Compound; Symmetry; Method; Result
Fr2PuO2Cl4; C2/m, #12; r2SCAN+rVV10; "d_NN(Pu–O) 1.75 Å; d_NN(Pu–Cl) 2.66 Å; d_NN(Fr–O) 3.39 Å"
Sr4AuN2; Cmcm; r2SCAN+rVV10; ρλ product along the least favorable axis 145 ×10⁻¹⁶ Ω m²
PbCd(BO3)2; R-3, #148; r²SCAN; theoretical direct band gap with SOC 2.37 eV
CuGa2(SeO3)4; P21/c, #14; r2SCAN+U+rVV10; "mean atoms-in-molecules (AIM) charge on Cu 1.29 e; mean atoms-in-molecules (AIM) charge on Ga 2.06 e; mean atoms-in-molecules (AIM) charge on Se 2.10 e; mean atoms-in-molecules (AIM) charge on O -1.15 e"
CsCeFeSe3; Cmcm, #63; r2SCAN+rVV10; "cesium electric field gradient (V_zz) 4.46 ×10²¹ V/m²; EFG asymmetry (Cs) 0.88; size of the Cs NMR quadrupolar coupling C_Q 0.370 MHz; highest nuclear quadrupole resonance frequency of cesium 0.073 MHz; iron electric field gradient (V_zz) 13.6 ×10²¹ V/m²; EFG asymmetry (Fe) 0.72"
La2FePtSi4; Amm2, #38; r²SCAN; "density of states at the Fermi energy including spin-orbit interaction 0.61 per eV per atom; cohesive energy with SOC 5.31 eV/atom"
NaCo2F5; Cmcm, #63; HSE06; theoretical band gap 5.05 eV
CrRh8; I4/mmm, #139; r²SCAN; Cr local moment 2.52 Bohr magnetons
sodium tetrachloroiodate; C2/c, #15; r2SCAN+rVV10; "theoretical smallest direct gap 2.57 eV; theoretical band-gap energy (incl. SOC) 2.43 eV"
CaMgCuAl; C2/m, #12; r²SCAN; "d_NN(Cu–Al) 2.51 Å; d_NN(Mg–Cu) 2.68 Å; d_NN(Ca–Cu) 2.99 Å"
SrBiO2(NO3); Cm, #8; r²SCAN; theoretical band gap 2.37 eV
CsBaCo2Br8; P-1, #2; r2SCAN+U+rVV10; atomic volume 35.3 Å³/atom
Rb2BaThSe4; P2/m, #10; r2SCAN+rVV10; energy offset between the first and second valence bands 0.08 eV
Ti4CAs2; Pbam, #55; r²SCAN; "carbon electric field gradient (V_zz) -1.37 ×10²¹ V/m²; EFG asymmetry (C) 0.21; arsenic electric field gradient (V_zz) 6.10 ×10²¹ V/m²; EFG asymmetry (As) 0.09; size of the As NMR quadrupolar coupling C_Q 45.9 MHz; highest nuclear quadrupole resonance frequency of arsenic 23.0 MHz"
PaCu5; F-43m, #216; HSE06; "theoretical smallest direct gap 0.82 eV; theoretical band-gap energy (incl. SOC) 0.26 eV; theoretical direct band gap with SOC 0.61 eV"
TaIr2; Cmmm, #65; r²SCAN; "absorption cross section per unit volume of a small sphere in water from 400 to 700 nm 6.9 μm²/μm³; absorption cross section per unit volume of a small sphere in water from 700 to 1350 nm 3.0 μm²/μm³"
La4GeSb2Se; P2/m, #10; r2SCAN+rVV10; density of states at the Fermi level 0.12 per eV per atom
La2PtCuAs2O2; P-4m2; r²SCAN; "imaginary part of the dielectric constant due to interband transitions at 3 eV 10; imaginary part of the dielectric constant due to interband transitions at 5 eV 5.3"
LaY3Co8; R3m, #160; r²SCAN; "mean atoms-in-molecules (AIM) charge on La 1.02 e; mean atoms-in-molecules (AIM) charge on Y 1.47 e; mean atoms-in-molecules (AIM) charge on Co -0.68 e"
AgPaS3; Pmc21, #26; r²SCAN; "number of 4d electrons per silver atom in filled states 9.8; E_F-referenced center of mass of the occupied Ag 4d partial DOS -3.63 eV; number of 6d electrons per protactinium atom in filled states 2.7; number of 5f electrons per protactinium atom in filled states 1.7; E_F-referenced center of mass of the occupied Pa 5f partial DOS -2.01 eV; number of 3p electrons per sulfur atom in filled states 4.4"
Sb2SeS2; R-3m, #166; r2SCAN+rVV10; "sulfur electric field gradient (V_zz) -4.04 ×10²¹ V/m²; EFG asymmetry (S) 0.00; size of the S NMR quadrupolar coupling C_Q 6.79 MHz; highest nuclear quadrupole resonance frequency of sulfur 3.39 MHz"
Rb4Ba2SnSb4; Cc, #9; r2SCAN+rVV10; "number of 4p electrons per rubidium atom in filled states 6.0; centre of gravity of the occupied Rb 4p states with respect to the top of the valence band -11.96 eV; number of 5p electrons per barium atom in filled states 6.0; centre of gravity of the occupied Ba 5p states with respect to the top of the valence band -13.69 eV; number of 5s electrons per tin atom in filled states 1.4; centre of gravity of the occupied Sn 5s states with respect to the top of the valence band -7.52 eV"
La2SnTe; R-3m, #166; r2SCAN+rVV10; density of states at the Fermi level 0.17 per eV per atom
Tl2AgF6; P42/mnm, #136; r²SCAN; "unscreened free-carrier plasma energy ħω_p 2.58 eV; unscreened plasma energy (minimum over polarisation directions) 1.96 eV; energy of the lowest plasmon mode 1.74 eV; interband transition threshold 1.01 eV; spectral width of the transmission window above the plasmon 0.00 eV; solar absorptance of an opaque sample 73 %"
Sc4Ni2Rh; R-3m; r²SCAN; "bandwidth of hyperbolic dispersion 0.00 eV; average interband ε₂ between 800 and 2500 nm 36"
SmB2C2; P4/mbm, #127; r²SCAN; "elastic stiffness constant C11 499 GPa; elastic stiffness constant C12 191 GPa; elastic stiffness constant C13 53.0 GPa; elastic stiffness constant C33 230 GPa; elastic stiffness constant C44 102 GPa; elastic stiffness constant C66 184 GPa"
AgGaCl5; C2/c, #15; HSE06; maximum magnitude of the atomic-sphere moment μ(Ag) 0.38 Bohr magnetons
PbGa2Br8; C2/m, #12; r2SCAN+rVV10; "number of 6s electrons per lead atom in filled states 2.0; centre of gravity of the occupied Pb 6s states with respect to the top of the valence band -6.34 eV; number of 6p electrons per lead atom in filled states 1.3; number of 4s electrons per gallium atom in filled states 0.9; centre of gravity of the occupied Ga 4s states with respect to the top of the valence band -7.15 eV; number of 4p electrons per gallium atom in filled states 1.6"
Ba2RhSn6; P-3m1, #164; r²SCAN; "imaginary part of the dielectric constant due to interband transitions at 0.5 eV 71; imaginary part of the dielectric constant due to interband transitions at 0.75 eV 50; imaginary part of the dielectric constant due to interband transitions at 1 eV 35; imaginary part of the dielectric constant due to interband transitions at 1.25 eV 30; imaginary part of the dielectric constant due to interband transitions at 1.5 eV 24; imaginary part of the dielectric constant due to interband transitions at 2 eV 21"
Li2TlYBr6; R3, #146; r2SCAN+rVV10; ΔE_f -1.71 eV/atom
rubidium copper trichloride; C2/c, #15; r2SCAN+U+rVV10; "mean Bader basin volume V_Bader of Rb 27.5 Å³; mean Bader basin volume V_Bader of Cu 10.5 Å³; mean Bader basin volume V_Bader of Cl 28.6 Å³"
LaAcNb2O8; I-4, #82; r2SCAN shifted to the HSE06 gap; "energy at which direct absorption first reaches 1 per micrometre 5.94 eV; theoretical onset energy in excess of the band gap E_g 0.12 eV; energy at which direct absorption first reaches 10 per micrometre 6.05 eV; α_direct at λ = 589 nm 0.00 per μm; ideal PCE at 0.5 μm absorber thickness (direct transitions only) 0.0 %"